When Th3Pd2Ga9 [#71] is calculated with DFT-r2SCAN, the cell volume per atom is 19.4 Å³ per atom.

When Na3VSe4 [#217] is calculated with r2SCAN+rVV10, the D_calc is 3.76 g/cc, the energy relative to the most stable decomposition products is 9 meV per atom and the crystal binding energy relative to isolated atoms is 3.46 eV/atom.

When MgAl2Se4 [P3m1] is calculated with DFT-r2SCAN, the formation energy per atom is -1.12 eV/atom.

We ran G₀W₀@r2SCAN on Sr4Ti3O10 [#139] and found that its calculated smallest vertical QP gap minus fundamental QP gap (G₀W₀ without e–h interaction) is 0.43 eV.

We ran DFT-r2SCAN on Cd2UO5 [#15] and found that its shear modulus μ is 26 GPa and its elastic modulus is 71 GPa.

We ran DFT-r2SCAN on CaCdZn [#187] and found that its cell volume per atom is 23.7 Å³ per atom.

When Be2SiO4 [I-4] is calculated with DFT-r2SCAN, the net magnetization is 0.00 μB/atom.

When Sn5Sb2Se8 [#164] is calculated with r2SCAN+rVV10, the net magnetization is 0.00 μB/atom.

We ran DFT-r2SCAN on CsNpO4 [#55] (NSP calculation) and found that its calculated energy gap is 1.28 eV.

We ran DFT-PBE on NpRh2As2 [I4/mmm] and found that its cell volume per atom is 17.8 Å³ per atom.

When Cr3WO6 [R3] is calculated with DFT-HSE06, the calculated energy gap is 1.75 eV.

We ran r2SCAN+rVV10 on Mg8O7(OH)2 [#2] and found that its formation energy per atom is -2.69 eV/atom.